{"formula": "MnCaCl4", "sg": "P2/m, monoclinic", "xc": "r²SCAN+U+rVV10", "intralayer electron effective mass [m₀]": 1.4, "me* (DOS) [m₀]": 3.8, "effective density of states in the conduction band at room temperature [cm⁻³]": 1.8e+20, "E(next same-spin CB) − E(lowest CB) [eV]": 0.39, "hole effective mass [m₀]": 2.8, "hole mass mh along the layers [m₀]": 2.2}
{"formula": "Ca2PbBr6", "sg": "C2/m", "xc": "r²SCAN+rVV10", "intralayer electron effective mass [m₀]": 0.70, "me* (DOS) [m₀]": 2.3, "effective density of states in the conduction band at room temperature [cm⁻³]": 8.8e+19, "energy distance from the lowest conduction band to the next [eV]": 0.54, "hole effective mass [m₀]": 1.8, "hole mass mh along the layers [m₀]": 2.1}
{"formula": "GaAgLiBr5", "sg": "C2/c, monoclinic", "xc": "r²SCAN+rVV10", "intralayer electron effective mass [m₀]": 0.40, "me* (DOS) [m₀]": 0.39, "effective density of states in the conduction band at room temperature [cm⁻³]": 6.1e+18, "energy distance from the lowest conduction band to the next [eV]": 0.41, "hole effective mass [m₀]": 3.1, "hole mass mh along the layers [m₀]": 4.6}
{"formula": "CdGe5Br12", "sg": "C2/m, monoclinic", "xc": "r²SCAN+rVV10", "intralayer electron effective mass [m₀]": 0.32, "me* (DOS) [m₀]": 0.99, "effective density of states in the conduction band at room temperature [cm⁻³]": 2.5e+19, "energy distance from the lowest conduction band to the next [eV]": 0.41, "hole effective mass [m₀]": 2.2, "hole mass mh along the layers [m₀]": 2.7}
{"formula": "NaNbOBr4", "sg": "C2", "xc": "r²SCAN+rVV10", "intralayer electron effective mass [m₀]": 1.0, "me* (DOS) [m₀]": 5.3, "effective density of states in the conduction band at room temperature [cm⁻³]": 3e+20, "energy distance from the lowest conduction band to the next [eV]": 0.55, "hole effective mass [m₀]": 2.3, "hole mass mh along the layers [m₀]": 1.6}
{"formula": "RbHC4O4Cl6", "sg": "C2/c", "xc": "r²SCAN+rVV10", "intralayer electron effective mass [m₀]": 2.5, "me* (DOS) [m₀]": 2.9, "effective density of states in the conduction band at room temperature [cm⁻³]": 1.3e+20, "energy distance from the lowest conduction band to the next [eV]": 0.03, "hole effective mass [m₀]": 4.0, "hole mass mh along the layers [m₀]": 3.6}
{"formula": "BiCrCl6", "sg": "C2", "xc": "r²SCAN+U+rVV10", "intralayer electron effective mass [m₀]": 12, "me* (DOS) [m₀]": 9.0, "effective density of states in the conduction band at room temperature [cm⁻³]": 6.8e+20, "E(next same-spin CB) − E(lowest CB) [eV]": 0.01, "hole effective mass [m₀]": 6.4, "hole mass mh along the layers [m₀]": 7.2}
{"formula": "CrAuO4", "sg": "P21/m, monoclinic", "xc": "r²SCAN+U", "intralayer electron effective mass [m₀]": 0.41, "me* (DOS) [m₀]": 8.4, "effective density of states in the conduction band at room temperature [cm⁻³]": 6.1e+20, "E(next same-spin CB) − E(lowest CB) [eV]": 0.00, "hole effective mass [m₀]": 0.60, "hole mass mh along the layers [m₀]": 0.40}
{"formula": "VCl2F", "sg": "C2/m, monoclinic", "xc": "r²SCAN+U+rVV10", "intralayer electron effective mass [m₀]": 6.3, "me* (DOS) [m₀]": 7.9, "effective density of states in the conduction band at room temperature [cm⁻³]": 5.6e+20, "E(next same-spin CB) − E(lowest CB) [eV]": 0.03, "hole effective mass [m₀]": 12, "hole mass mh along the layers [m₀]": 9.7}
{"formula": "NpO2Cl", "sg": "P21/m, monoclinic", "xc": "r²SCAN+rVV10", "intralayer electron effective mass [m₀]": 2.7, "me* (DOS) [m₀]": 5.1, "effective density of states in the conduction band at room temperature [cm⁻³]": 2.9e+20, "E(next same-spin CB) − E(lowest CB) [eV]": 0.03, "hole effective mass [m₀]": 29, "hole mass mh along the layers [m₀]": 27}
{"formula": "AgBSe2", "sg": "P21, monoclinic", "xc": "r²SCAN+rVV10", "intralayer electron effective mass [m₀]": 0.57, "me* (DOS) [m₀]": 1.5, "effective density of states in the conduction band at room temperature [cm⁻³]": 4.6e+19, "energy distance from the lowest conduction band to the next [eV]": 1.21, "hole effective mass [m₀]": 1.7, "hole mass mh along the layers [m₀]": 1.4}
{"formula": "PaRbF6", "sg": "Cmme, orthorhombic", "xc": "r²SCAN+rVV10", "intralayer electron effective mass [m₀]": 5.7, "me* (DOS) [m₀]": 15, "effective density of states in the conduction band at room temperature [cm⁻³]": 1.5e+21, "energy distance from the lowest conduction band to the next [eV]": 0.17, "hole effective mass [m₀]": 7.2, "hole mass mh along the layers [m₀]": 12}